Computed values

| crystal | case | theory | remark | core-level Ga 2p3/2 binding-energy shift (relative to Ga bonded to 3 C in gaseous GaEt3) [eV] |
|---|---|---|---|---|
| amorphous InGaZnO4 with 6.9 OH per nm² | Ga atom (bonded to 3 C, and to O of the surface) of intact adsorbed GaEt3, coverage 0.86 per nm² | HSE06 ΔSCF on r²SCAN+rVV10 geometries | not checked against measurements; one small patch, and a learned potential made the glass; the surface is metastable, as it has a lower form | -1.92 |